Calculated properties

DFT (LDA) run on orthorhombic intermetallic MnRhNiZn (Pmmm) finished: magnetic moment per atom = 1.03 μ_B/atom